Relaxed structures from a DFT study of N on Si's site near the interface of SiO2 on Si(001)

They can include metastable forms and reference structures, such as a clean host or a free molecule. Learned potentials proposed many of the starting structures, and made any amorphous part.

A periodic cell (H6NO86Si165, net moment 1 μB), relaxed in r2SCAN:
258
Lattice="12.1738 0 0 0 12.1738 0 -0.3008 0.1299 29.8115" pbc="T T T"
Si 2.555 8.775 0.132
Si 9.339 11.204 0.109
O 3.853 1.297 0.207
O 5.584 6.587 0.298
Si 2.31 0.798 0.526
O 10.432 10.079 0.488
Si 3.945 6.767 0.59
Si 11.749 7.615 0.625
Si 5.303 1.9 0.695
Si 11.944 3.854 0.747
Si 7.253 6.727 0.678
Si 7.093 10.509 0.665
Si 9.559 3.292 0.888
O 9.817 0.305 0.967
Si 2.402 10.779 1.627
Si 6.119 0.049 1.934
Si 1.141 2.323 1.941
Si 10.907 9.366 1.908
Si 8.368 5.001 1.96
Si 0.126 5.833 1.958
Si 7.085 8.568 2.044
Si 4.824 3.635 2.127
Si 9.647 1.37 2.201
N 3.725 6.898 2.361
Si 0.564 10.312 3.128
Si 4.188 11.453 3.13
Si 2.126 6.582 3.2
Si 2.93 3.033 3.33
Si 10.323 5.524 3.311
Si 5.122 7.709 3.26
Si 9.022 9.03 3.343
Si 7.819 0.624 3.439
Si 11.589 1.7 3.424
Si 6.672 4.22 3.394
Si 1.232 8.448 4.482
Si 3.558 1.107 4.564
Si 10.885 3.622 4.643
Si 4.717 9.647 4.581
Si 2.414 4.828 4.726
Si 6.022 6.054 4.693
Si 9.692 7.267 4.735
Si 8.46 10.898 4.675
Si -0.022 12.019 4.686
Si 7.222 2.415 4.783
Si 1.781 0.53 6.013
Si 5.345 1.754 6.008
Si 0.527 4.251 6.012
Si 11.587 7.882 5.962
Si 2.936 9.1 5.998
Si 6.591 10.247 5.961
Si 10.293 11.483 6.032
Si 9.09 3.01 6.059
Si 4.227 5.419 6.08
Si 7.848 6.657 6.058
Si 1.15 2.394 7.343
Si 5.991 12.093 7.341
Si 9.695 1.161 7.378
Si 4.794 3.574 7.408
Si 8.455 4.826 7.413
Si -0.054 6.068 7.376
Si 3.584 7.278 7.379
Si 7.229 8.481 7.397
Si 10.921 9.671 7.381
Si 2.359 10.905 7.397
Si 7.834 0.559 8.699
Si 11.507 1.801 8.733
Si 2.954 3.006 8.741
Si 10.29 5.462 8.745
Si 1.764 6.661 8.745
Si 9.074 9.077 8.747
Si 4.184 11.512 8.742
Si 6.622 4.199 8.761
Si 5.407 7.87 8.76
Si 0.534 10.328 8.762
Si 3.567 1.181 10.093
Si 7.248 2.379 10.103
Si 10.911 3.634 10.104
Si 2.378 4.836 10.111
Si 6 6.027 10.129
Si 9.651 7.247 10.129
Si 1.131 8.485 10.094
Si 4.798 9.702 10.108
Si 8.456 10.933 10.081
Si -0.068 12.171 10.112
Si 5.399 1.793 11.441
Si 2.957 9.084 11.439
Si 6.624 10.342 11.449
Si 1.75 0.605 11.484
Si 9.071 3.045 11.461
Si 0.573 4.225 11.477
Si 4.177 5.441 11.517
Si 7.824 6.628 11.503
Si 11.485 7.874 11.463
Si 10.265 11.578 11.453
Si 9.69 1.249 12.826
Si 4.814 3.588 12.849
Si -0.032 6.05 12.818
Si 7.194 8.499 12.786
Si 10.838 9.722 12.77
Si 2.338 10.909 12.769
Si 6.003 12.171 12.821
Si 1.19 2.434 12.896
Si 8.448 4.814 12.913
Si 3.537 7.297 12.852
Si 8.991 9.158 14.121
Si 0.504 10.289 14.096
Si 4.144 11.51 14.133
Si 7.831 0.709 14.156
Si 11.499 1.867 14.226
Si 10.35 5.469 14.193
Si 5.374 7.941 14.167
Si 3.054 2.97 14.289
Si 6.579 4.192 14.282
Si 1.741 6.655 14.254
Si 9.718 7.365 15.444
Si 8.366 11.03 15.436
Si -0.091 12.12 15.434
Si 5.974 6.133 15.5
Si 3.591 1.061 15.631
Si 2.51 4.852 15.608
Si 1.054 8.51 15.561
Si 4.774 9.745 15.559
Si 7.153 2.357 15.744
Si 10.918 3.681 15.655
Si 7.937 6.569 16.667
Si 10.276 11.409 16.721
Si 1.78 0.073 16.834
Si 2.828 9.318 16.83
Si 6.438 10.901 16.783
Si 8.876 3.526 16.904
Si 0.682 4.304 16.934
Si 11.253 8.434 16.886
Si 5.54 1.03 16.999
Si 4.306 5.539 17.035
O 8.273 5.036 17.135
O 10.727 9.927 17.255
O 2.324 10.787 17.342
O 0.436 5.763 17.62
H 4.805 4.314 17.732
H 10.027 0.122 17.889
O 7.841 7.596 17.936
O 1.288 0.738 18.239
O 1.023 3.32 18.193
O 3.057 8.384 18.173
O 6.885 10.137 18.18
O 11.361 7.828 18.4
O 9.188 3.095 18.458
Si 4.136 7.271 18.676
Si 11.714 6.326 18.841
Si 7.02 8.657 18.83
O 10.369 5.45 18.932
O 5.526 8.059 18.973
Si 1.584 2.086 19.066
Si 4.625 1.392 19.199
O 3.197 2.211 19.248
Si 9.652 4.166 19.595
O 4.371 12.074 19.828
O 5.645 2.221 20.157
O 0.372 6.303 20.206
O 3.705 6.713 20.168
O 7.813 8.818 20.227
O 8.411 4.718 20.447
O 0.779 2 20.472
O 10.748 3.441 20.498
H 2.158 11.071 20.589
O 6.054 5.761 20.827
O 8.006 1.517 21.072
H 2.397 7.894 21.087
O 8.709 11.182 21.08
Si 3.473 11.484 21.071
O 10.586 0.897 21.15
Si 11.523 2.228 21.196
Si 4.708 6.422 21.435
Si 6.563 2.103 21.487
Si 7.279 4.992 21.544
Si 8.128 9.738 21.523
Si 9.099 0.466 21.64
Si 0.525 6.912 21.691
O 1.722 7.991 21.768
O 4.218 10.227 21.761
O 6.759 3.575 22.129
O 11.334 7.645 22.126
O 3.314 0.497 22.169
O 5.082 7.803 22.163
O 6.747 9.896 22.337
O 4.032 5.39 22.472
O 9.228 9.089 22.491
O 5.835 1.169 22.599
O 0.771 5.625 22.646
Si 5.257 9.343 22.607
O 11.726 2.698 22.731
O 7.764 5.917 22.786
O 3.887 2.836 23.145
Si 4.312 1.284 23.163
O 9.97 4.691 23.217
O 8.995 0.52 23.26
Si 10.398 8.302 23.251
Si 3.856 4.341 23.692
Si 10.939 3.562 23.852
Si 8.937 5.743 23.892
Si 1.015 5.323 24.208
O 9.702 7.14 24.155
O 11.28 9.258 24.226
O 5.006 9.445 24.208
O 2.433 4.599 24.409
O 11.266 0.406 24.495
O 4.23 0.637 24.643
Si 9.772 0.999 24.587
O 9.95 2.603 24.698
O -0.128 4.311 24.767
O 4.963 4.527 24.868
O 1.653 12.242 24.927
O 0.973 6.726 24.991
O 4.794 7.066 25.22
O 8.361 5.185 25.29
Si 5.44 8.529 25.473
Si 0.2 0.181 25.632
O 7.067 8.493 25.626
Si 3.063 0.293 25.701
Si 11.18 9.53 25.832
O 9.017 0.484 25.898
Si 4.916 5.668 26.023
O 9.583 9.546 26.092
O 2.273 8.577 26.302
O -0.242 10.912 26.285
Si 1.08 7.48 26.411
O 3.319 11.111 26.515
O 0.321 1.506 26.613
O 11.873 8.302 26.649
Si 8.077 9.298 26.617
O 2.917 1.54 26.741
Si 7.744 5.092 26.775
O 7.408 10.765 26.803
O 6.289 5.787 26.855
O 4.789 9.064 26.862
O 3.723 5.383 27.066
Si 3.271 9.605 27.062
O 7.45 3.556 27.174
Si 8.244 12.097 27.181
Si 1.589 2.06 27.531
O 1.341 6.335 27.546
O 7.251 1.037 27.773
O 8.719 5.865 27.816
O 1.83 3.673 27.852
Si 2.433 5.211 28.025
O 8.21 8.496 28.012
Si 7.293 2.523 28.403
O 9.283 11.68 28.35
O 2.798 9.656 28.598
Si 8.658 7.158 28.824
O 1.312 1.207 28.885
H -0.185 4.184 29.129
H 5.997 10.393 29.242
O 5.913 2.618 29.262
O 8.591 2.799 29.322
O 10.18 7.354 29.422
O 2.885 5.645 29.563
O 0.677 8.373 29.754

A periodic cell (H6NO86Si165, net moment 1 μB), relaxed in r2SCAN:
258
Lattice="12.1738 0 0 0 12.1738 0 -0.3008 0.1299 29.8115" pbc="T T T"
O 0.895 8.234 -0.002
O 5.683 6.361 0.209
Si 9.307 11.227 0.155
O 3.78 1.396 0.252
Si 2.459 8.591 0.421
Si 2.268 0.805 0.55
O 10.373 10.055 0.482
Si 11.812 3.795 0.632
Si 5.224 2.049 0.689
Si 4.166 5.856 0.664
Si 7.265 6.715 0.702
Si 11.669 7.607 0.664
Si 7.042 10.606 0.7
Si 9.461 3.251 0.856
O 9.865 0.271 1.055
N 3.12 7.179 1.275
Si 2.398 10.791 1.663
Si 6.078 0.188 1.946
Si 1.078 2.375 1.906
Si 12.027 5.71 1.914
Si 10.863 9.399 1.928
Si 4.703 3.942 2.013
Si 8.31 4.986 1.966
Si 7.033 8.621 2.039
Si 9.63 1.396 2.229
Si 2.966 7.175 3.085
Si 0.532 10.417 3.116
Si 4.185 11.56 3.164
Si 2.881 3.174 3.252
Si 10.191 5.528 3.333
Si 8.977 9.1 3.347
Si 11.56 1.805 3.441
Si 6.577 4.329 3.389
Si 7.788 0.712 3.458
Si 5.247 7.975 3.551
Si 1.375 8.597 4.393
Si 3.549 1.263 4.534
Si 2.476 5.132 4.465
Si 10.889 3.715 4.676
Si 9.721 7.352 4.721
Si 8.471 10.993 4.684
Si -0.017 12.126 4.682
Si 7.202 2.535 4.769
Si 6.103 6.171 4.777
Si 4.827 9.908 4.754
Si 0.613 4.456 5.888
Si 11.681 7.968 5.878
Si 1.796 0.66 5.991
Si 5.343 1.867 6.01
Si 4.223 5.54 6.036
Si 2.982 9.256 6.023
Si 10.311 11.582 6.026
Si 9.083 3.106 6.067
Si 7.928 6.752 6.113
Si 6.676 10.432 6.084
Si 1.189 2.566 7.265
Si -0.014 6.179 7.341
Si 10.97 9.75 7.331
Si 6.025 0.086 7.405
Si 9.702 1.26 7.376
Si 4.789 3.698 7.386
Si 8.495 4.912 7.448
Si 3.606 7.392 7.365
Si 7.269 8.582 7.428
Si 2.375 11.048 7.405
Si 7.869 0.687 8.742
Si 11.546 1.932 8.679
Si 2.969 3.108 8.726
Si 10.345 5.55 8.74
Si 1.791 6.765 8.731
Si 9.132 9.166 8.741
Si 0.553 10.43 8.747
Si 6.629 4.302 8.753
Si 5.431 7.962 8.762
Si 4.207 11.62 8.757
Si -0.048 0.113 10.076
Si 3.582 1.285 10.093
Si 7.267 2.499 10.121
Si 10.95 3.724 10.1
Si 2.401 4.934 10.1
Si 6.02 6.119 10.132
Si 9.691 7.331 10.122
Si 1.156 8.584 10.082
Si 4.818 9.794 10.107
Si 8.489 11.022 10.075
Si 5.418 1.878 11.444
Si 2.981 9.164 11.437
Si 6.654 10.42 11.44
Si 10.295 11.675 11.436
Si 1.767 0.686 11.472
Si 9.102 3.142 11.461
Si 0.608 4.305 11.474
Si 4.198 5.52 11.516
Si 7.857 6.707 11.495
Si 11.518 7.955 11.456
Si 6.024 0.072 12.816
Si 9.701 1.329 12.818
Si -0.004 6.127 12.812
Si 7.218 8.575 12.776
Si 10.864 9.806 12.751
Si 2.356 10.986 12.762
Si 1.215 2.506 12.891
Si 4.83 3.663 12.853
Si 8.479 4.895 12.916
Si 3.556 7.37 12.852
Si 9.018 9.233 14.106
Si 0.527 10.344 14.087
Si 4.167 11.575 14.127
Si 7.848 0.773 14.162
Si 11.521 1.924 14.206
Si 10.385 5.536 14.191
Si 5.401 8.003 14.158
Si 3.074 3.029 14.294
Si 6.605 4.248 14.277
Si 1.763 6.715 14.258
Si 9.739 7.433 15.426
Si 8.386 11.089 15.44
Si -0.077 12.173 15.413
Si 5.994 6.184 15.485
Si 4.792 9.801 15.549
Si 3.614 1.117 15.637
Si 10.943 3.725 15.637
Si 2.516 4.903 15.614
Si 1.069 8.564 15.564
Si 7.165 2.413 15.758
Si 7.961 6.615 16.642
Si 10.302 11.463 16.719
Si 1.792 0.117 16.811
Si 2.85 9.366 16.828
Si 6.455 10.943 16.787
Si 8.908 3.576 16.891
Si 0.691 4.328 16.943
Si 11.262 8.485 16.888
Si 5.551 1.064 17.026
Si 4.326 5.583 17.015
O 8.325 5.093 17.127
O 10.757 9.985 17.26
O 2.345 10.837 17.332
O 0.378 5.785 17.602
H 4.826 4.357 17.711
H 10.061 0.181 17.886
O 7.853 7.643 17.904
O 1.262 0.776 18.204
O 1.046 3.365 18.218
O 3.084 8.429 18.17
O 6.882 10.166 18.184
O 9.242 3.127 18.433
O 11.337 7.858 18.396
Si 4.149 7.295 18.664
Si 11.704 6.361 18.848
Si 7.028 8.68 18.819
O 10.364 5.493 19.039
O 5.542 8.067 18.984
Si 1.576 2.096 19.066
Si 4.599 1.341 19.238
O 3.187 2.185 19.269
Si 9.668 4.157 19.62
O 4.317 12.01 19.825
O 3.711 6.685 20.13
O 0.443 6.361 20.161
O 7.834 8.807 20.209
O 5.594 2.12 20.254
O 0.77 1.965 20.467
O 10.762 3.415 20.512
O 8.391 4.613 20.471
H 2.122 10.99 20.594
O 6.055 5.68 20.805
O 10.563 0.863 21.144
O 7.973 1.454 21.119
H 2.413 7.96 21.138
O 8.691 11.132 21.15
Si 3.456 11.357 21.063
Si 11.517 2.183 21.2
Si 4.682 6.303 21.395
Si 8.106 9.677 21.544
Si 6.527 2.01 21.57
Si 7.254 4.902 21.556
Si 9.09 0.424 21.674
Si 0.542 6.915 21.67
O 4.197 10.043 21.654
O 1.751 7.973 21.836
O 11.331 7.642 22.059
O 3.348 0.284 22.248
O 6.713 3.501 22.172
O 5.037 7.646 22.212
O 3.988 5.169 22.316
O 6.702 9.773 22.33
O 9.186 9.004 22.516
O 0.732 5.608 22.607
Si 5.212 9.209 22.584
O 5.845 1.053 22.701
O 11.739 2.621 22.742
O 7.751 5.835 22.787
O 3.847 2.616 23.236
O 9.914 4.532 23.236
Si 10.389 8.22 23.222
O 9.019 0.503 23.291
Si 4.315 1.071 23.271
Si 3.841 4.179 23.593
Si 10.961 3.479 23.876
Si 8.928 5.643 23.884
O 9.746 7.014 24.103
Si 1.033 5.278 24.153
O 11.262 9.152 24.225
O 4.94 9.384 24.182
O 2.42 4.488 24.287
O 11.284 0.209 24.491
Si 9.83 0.9 24.623
O 4.221 0.355 24.735
O -0.125 4.302 24.744
O 5.001 4.458 24.696
O 10.073 2.488 24.788
O 1.074 6.669 24.959
O 1.68 11.903 25.028
O 4.764 6.996 25.111
O 8.353 5.151 25.304
Si 5.39 8.451 25.433
O 7.017 8.445 25.591
Si 0.197 12.114 25.645
Si 11.123 9.36 25.836
Si 3.069 12.181 25.83
O 9.039 0.407 25.922
Si 4.886 5.575 25.864
O 9.528 9.406 26.073
O 11.868 10.721 26.341
Si 1.04 7.337 26.428
O 2.198 8.468 26.486
O 0.305 1.284 26.587
O 11.793 8.098 26.619
Si 8.017 9.238 26.602
O 2.905 1.326 26.768
Si 7.688 5.062 26.766
O 3.607 5.221 26.766
O 6.205 5.703 26.779
O 7.39 10.721 26.791
O 3.254 10.923 26.846
O 4.775 8.899 26.866
O 7.432 3.52 27.159
Si 8.2 12.065 27.184
Si 3.28 9.36 27.29
Si 1.552 1.868 27.488
O 1.264 6.133 27.505
O 7.158 1.003 27.705
O 1.744 3.488 27.663
Si 2.394 4.989 27.798
O 8.621 5.848 27.837
O 8.121 8.466 28.014
Si 7.192 2.479 28.361
O 9.211 11.716 28.396
Si 8.612 7.152 28.837
O 1.268 1.112 28.896
O 3.019 9.073 28.874
H -0.267 4.177 29.036
O 5.79 2.636 29.172
O 3.023 5.277 29.262
H 5.975 10.506 29.255
O 8.445 2.689 29.352
O 10.143 7.37 29.404

A periodic cell (H6NO86Si165, charge +1), relaxed in r2SCAN:
258
Lattice="12.1738 0 0 0 12.1738 0 -0.3008 0.1299 29.8115" pbc="T T T"
Si 2.561 8.763 0.128
Si 9.341 11.209 0.094
O 3.85 1.295 0.203
O 5.591 6.53 0.316
Si 2.304 0.783 0.51
O 10.421 10.073 0.474
Si 3.949 6.74 0.582
Si 11.749 7.611 0.613
Si 7.089 10.519 0.644
Si 5.301 1.886 0.659
Si 11.942 3.854 0.731
Si 7.259 6.727 0.665
Si 9.559 3.287 0.874
O 9.821 0.297 0.972
Si 2.398 10.77 1.62
Si 1.127 2.308 1.921
Si 8.389 5.009 1.946
Si 0.122 5.828 1.948
Si 10.902 9.363 1.892
Si 6.116 0.043 1.953
Si 7.076 8.572 2.031
Si 9.648 1.372 2.194
Si 4.862 3.509 2.249
N 3.735 6.847 2.359
Si 0.557 10.309 3.118
Si 4.178 11.447 3.125
Si 2.119 6.572 3.193
Si 5.122 7.703 3.247
Si 2.881 3.046 3.337
Si 10.328 5.528 3.312
Si 9.017 9.032 3.33
Si 7.824 0.627 3.437
Si 11.584 1.702 3.424
Si 6.703 4.254 3.408
Si 1.232 8.45 4.477
Si 3.578 1.099 4.571
Si 10.886 3.627 4.642
Si 4.713 9.641 4.582
Si 2.401 4.842 4.748
Si 6.019 6.071 4.713
Si 9.689 7.274 4.728
Si 8.462 10.895 4.672
Si -0.025 12.017 4.678
Si 7.219 2.4 4.796
Si 1.77 0.547 6.006
Si 5.341 1.765 6.023
Si 0.515 4.258 6.025
Si 11.585 7.889 5.956
Si 2.932 9.103 5.995
Si 6.589 10.251 5.956
Si 10.291 11.488 6.03
Si 9.09 3.026 6.06
Si 4.223 5.425 6.089
Si 7.854 6.669 6.064
Si 1.146 2.402 7.35
Si 5.994 12.093 7.346
Si 9.688 1.163 7.376
Si 4.79 3.584 7.421
Si 8.454 4.836 7.421
Si -0.06 6.081 7.381
Si 3.58 7.288 7.386
Si 7.229 8.491 7.401
Si 10.922 9.678 7.38
Si 2.364 10.916 7.39
Si 7.833 0.566 8.703
Si 11.499 1.809 8.734
Si 2.948 3.014 8.748
Si 1.76 6.67 8.749
Si 9.075 9.086 8.748
Si 4.182 11.521 8.744
Si 6.622 4.207 8.767
Si 10.289 5.471 8.751
Si 5.407 7.879 8.763
Si 0.534 10.343 8.756
Si 3.566 1.189 10.098
Si 7.247 2.386 10.107
Si 10.909 3.642 10.107
Si 2.376 4.845 10.117
Si 5.999 6.037 10.134
Si 9.648 7.257 10.132
Si 1.133 8.498 10.092
Si 4.797 9.71 10.111
Si 8.457 10.94 10.084
Si -0.071 12.179 10.113
Si 5.398 1.8 11.445
Si 2.956 9.093 11.441
Si 1.747 0.613 11.486
Si 9.07 3.051 11.464
Si 0.571 4.232 11.481
Si 4.175 5.449 11.52
Si 7.823 6.636 11.507
Si 11.485 7.886 11.461
Si 6.624 10.35 11.451
Si 10.264 11.585 11.456
Si 9.691 1.256 12.829
Si -0.032 6.061 12.817
Si 7.192 8.508 12.789
Si 10.838 9.729 12.773
Si 2.337 10.917 12.772
Si 6.003 12.178 12.824
Si 1.19 2.441 12.899
Si 4.813 3.595 12.852
Si 8.448 4.822 12.915
Si 3.537 7.305 12.855
Si 8.991 9.165 14.124
Si 0.504 10.295 14.099
Si 4.144 11.516 14.135
Si 7.831 0.715 14.159
Si 11.5 1.873 14.228
Si 10.35 5.478 14.193
Si 5.373 7.948 14.17
Si 3.054 2.976 14.292
Si 6.58 4.198 14.284
Si 1.741 6.661 14.256
Si 9.718 7.371 15.445
Si 8.366 11.036 15.439
Si -0.092 12.126 15.436
Si 5.973 6.138 15.501
Si 3.593 1.067 15.633
Si 2.511 4.858 15.61
Si 1.054 8.514 15.563
Si 4.774 9.751 15.56
Si 7.153 2.363 15.746
Si 10.92 3.689 15.654
Si 7.937 6.574 16.668
Si 10.276 11.414 16.725
Si 1.781 0.078 16.835
Si 2.829 9.321 16.833
Si 6.438 10.906 16.787
Si 8.878 3.53 16.904
Si 0.684 4.31 16.937
Si 11.253 8.438 16.891
Si 5.541 1.035 17.002
Si 4.307 5.542 17.037
O 8.274 5.04 17.131
O 10.729 9.932 17.254
O 2.325 10.791 17.338
O 0.439 5.771 17.618
H 4.807 4.313 17.724
H 10.028 0.128 17.892
O 7.842 7.602 17.933
O 1.287 0.743 18.237
O 1.022 3.324 18.192
O 3.058 8.386 18.172
O 6.884 10.14 18.181
O 11.361 7.83 18.402
O 9.195 3.096 18.454
Si 4.136 7.273 18.68
Si 11.718 6.328 18.844
Si 7.021 8.66 18.832
O 10.375 5.449 18.932
O 5.527 8.06 18.973
Si 1.584 2.09 19.067
Si 4.622 1.393 19.202
O 3.197 2.215 19.244
Si 9.656 4.165 19.595
O 4.367 12.073 19.822
O 5.642 2.22 20.16
O 0.378 6.305 20.206
O 3.704 6.712 20.169
O 7.815 8.817 20.228
O 8.41 4.716 20.44
O 0.781 2.001 20.471
O 10.749 3.44 20.501
H 2.156 11.066 20.586
O 6.053 5.757 20.823
O 10.586 0.894 21.146
O 8.007 1.517 21.063
H 2.4 7.905 21.093
O 8.706 11.181 21.079
Si 3.473 11.477 21.066
Si 11.524 2.224 21.195
Si 4.708 6.416 21.435
Si 6.565 2.101 21.486
Si 7.279 4.989 21.538
Si 8.13 9.737 21.524
Si 9.098 0.466 21.633
Si 0.53 6.912 21.692
O 1.726 7.993 21.776
O 4.221 10.218 21.75
O 6.762 3.573 22.129
O 11.336 7.642 22.125
O 3.319 0.487 22.168
O 5.082 7.794 22.167
O 6.749 9.888 22.341
O 4.034 5.38 22.471
O 9.232 9.092 22.493
O 5.84 1.164 22.599
Si 5.257 9.337 22.602
O 11.728 2.69 22.732
O 0.777 5.627 22.651
O 7.768 5.916 22.778
Si 4.317 1.274 23.161
O 3.889 2.825 23.152
O 9.975 4.687 23.215
Si 10.401 8.299 23.248
O 8.992 0.525 23.253
Si 3.859 4.332 23.69
Si 10.944 3.559 23.85
Si 8.941 5.741 23.881
Si 1.021 5.316 24.209
O 9.703 7.138 24.154
O 11.285 9.248 24.231
O 5.003 9.441 24.205
O 2.439 4.593 24.413
O 11.255 0.391 24.498
O 4.232 0.623 24.642
Si 9.767 1 24.58
O 9.956 2.601 24.701
O -0.124 4.306 24.768
O 4.966 4.522 24.869
O 1.65 12.233 24.924
O 0.981 6.712 25.007
O 4.79 7.064 25.226
O 8.361 5.184 25.28
Si 5.44 8.527 25.466
Si 0.197 0.169 25.627
O 7.067 8.488 25.622
Si 3.061 0.285 25.694
Si 11.184 9.521 25.834
O 8.998 0.493 25.889
Si 4.917 5.663 26.021
O 9.586 9.542 26.099
O 2.273 8.572 26.316
O -0.238 10.902 26.29
Si 1.081 7.472 26.42
O 3.311 11.111 26.527
O 0.316 1.498 26.609
Si 8.078 9.293 26.609
O 2.916 1.535 26.736
O 11.874 8.293 26.658
Si 7.743 5.088 26.759
O 7.407 10.757 26.809
O 6.29 5.782 26.857
O 4.795 9.065 26.859
O 3.73 5.374 27.075
Si 3.277 9.601 27.061
O 7.45 3.55 27.161
Si 8.236 12.097 27.17
Si 1.585 2.052 27.515
O 1.351 6.334 27.568
O 7.235 1.028 27.779
O 8.72 5.851 27.812
O 1.828 3.663 27.853
Si 2.436 5.197 28.022
O 8.207 8.49 28.009
O 9.282 11.696 28.342
Si 7.291 2.519 28.385
O 2.822 9.643 28.608
Si 8.663 7.15 28.805
O 1.31 1.2 28.876
H -0.181 4.178 29.115
H 5.975 10.418 29.23
O 5.907 2.63 29.254
O 8.579 2.793 29.319
O 10.182 7.343 29.416
O 2.897 5.605 29.576
O 0.686 8.364 29.755
